Calculated properties

According to HSE06, cubic TmHO (F4̄3m) (remark: 4f levels left out) has a theoretical band-gap energy of 5.1 eV.
According to r²SCAN, Ba3YZn4 (P4/mmm) has a theoretical band-gap energy of 0.0 eV.
According to HSE06, tetragonal Cs₃Ge₂Br₇ (I4/mmm) has a theoretical band-gap energy of 1.4 eV.
At the HSE06 level, tetragonal ZrLaKO₄ (P4̄2₁m) shows a theoretical band-gap energy of 5.2 eV.
At the r²SCAN+U level, orthorhombic InCoCsF₆ (Imma) shows a theoretical band-gap energy of 2.9 eV.
According to HSE06, monoclinic MnGeI₄ (C2/m) has a theoretical band-gap energy of 2.9 eV.
At the HSE06 level, C10H10CuN6O6 (P-1) shows a theoretical band-gap energy of 3.7 eV.
At the r²SCAN+U+rVV10 level, tetragonal CuAgTl₂Cl₆ (I4/mmm) shows a theoretical band-gap energy of 0.0 eV.
At the HSE06 level, tetragonal SnTl₂Cl₅F (I4mm) shows a theoretical band-gap energy of 3.7 eV.
At the HSE06 level, monoclinic C₁₆H₁₆NOP (P2₁) shows a theoretical band-gap energy of 4.0 eV.
According to HSE06, orthorhombic PdK₂Sb₂ (Cmcm) has a theoretical band-gap energy of 1.2 eV.
At the r²SCAN level, monoclinic Cu₃Rh₂Ni₄ (C2/m) shows a theoretical band-gap energy of 0.0 eV.